r2SCAN ΔSCF on r2SCAN+rVV10 geometries gives a C atom (in C6H19HfN4; bonded to 2 H, N and C; one of 2 alike) of the adsorbed product of the step O-Hf(NEtMe)3* + N2H4 → O-Hf(NEtMe)2(NHNH2)* + HNEtMe (earlier: Hf(NEtMe)4 binds at O-H and loses NEtMe as HNEtMe) on hydroxylated α-cristobalite SiO₂(101) (single silanols, 4.9 OH/nm²) (adsorption density 0.61 nm⁻²) (remark: not checked against measurements; the product may have lower forms) a C 1s CLS relative to C bonded to 2 H, one N and one C in an isolated Hf(NEtMe)4 molecule of -0.08 eV, an initial-state part of the C 1s shift (relative to C bonded to 2 H, N and C in gaseous Hf(NEtMe)4) of 0.53 eV and a final-state (screening) part of the C 1s shift (relative to C bonded to 2 H, N and C in gaseous Hf(NEtMe)4) of -0.61 eV.